First-principles data

- NaAuHPS4 [P1, No. 1]: DFT-r2SCAN (remark: doubtful: the cell and its end members may not have kept one structure) energy of mixing from Au2HPS4 and Na2HPS4 in the P1 structure -1.762 meV/atom